Simulation summary

| formula | case | theory | remark | lattice thermal conductivity at 300 K for a defect concentration of 1 × 10²¹ cm⁻³ [W/mK] |
|---|---|---|---|---|
| 4H-carborundum | substitutional gadolinium impurity at the silicon site (GdSi), 4H polytype, quasicubic silicon site, -1 charge state, without phonon-electron scattering, orientational average | HSE06 (partly with r2SCAN force constants) + T-matrix and Boltzmann transport | the same calculation in r2SCAN missed its lab check on dopants that give free carriers; the defect's scattering is probably a little low; rough, as it's largely extrapolated to long waves; from a small supercell, whose images affect the defect strongly | 37.3 |